First-principles data

When an O atom (bonded to 1 In, 1 Ga and 1 Zn; 3.47 Å from the defect) at an O vacancy holding two H (charge +2; as one H on metal and a hydroxyl; the missing O was bonded to 1 In, 1 Ga and 1 Zn; nearest metals Ga at 1.6 Å, Zn at 2.0 Å, Zn at 3.0 Å, In at 3.0 Å and In at 3.6 Å) in low-density non-crystalline InGaZnO4 (mass density 5.24 g/cm³) is calculated with HSE06 on r2SCAN geometries (remark: such values missed their lab check; a learned potential made the glass), the quadrupole coupling C_Q of ¹⁷O is 5.42 MHz.